Calculated properties

alpha-titanium; WC; density of states within about 0.2 eV of the Fermi energy: 1.058 states/eV per atom; avg. Fermi velocity vF: 2.771 10⁵ m/s
WC-type NbN in P-6m2, (11-20) surface, 8.8 Å film; DFT-PBEsol; workfunction: 4.1 eV; vs measured: NbN (phase not stated): work function 3.92 eV
Sn₂SSe in P2₁/m; rev-vdW-DF2; average interlayer spacing: 11.45 Å
Hf₂TiMoSi₈ in P2; SevenNet-0 (machine-learned potential); bulk modulus B0: 149 GPa
anti-CdCl2-type caesium oxide, N_{O}, 8.33% N-doped; DFT-PBEsol; lattice constant a: 4.143 Å; lattice parameter c: 20.85 Å; average bond length at the dopant site (6 nearest neighbors): 2.914 Å; per-atom volume change ΔV/V0: 1.951 %
ZnSiAsSb, film, in (11-20) orientation,, approximately 8 Å thick, indexed in the unit cell of the ordered structure; DFT-PBEsol; lattice constant a: 7.086 Å; lattice constant b: 7.101 Å; avg. NN distance rNN: 2.398 Å; thickness between the outermost atoms: 6.892 Å
HfPtSSe₃ in Cm, atomically thin sheet, 4 monolayers; PBE+D3(BJ); electron band mass: 0.44 m_0
rocksalt indium nitride in Fm-3m, (001) face, slab thickness = 11.8 Å; DFT-PBE; workfunction: 4.3 eV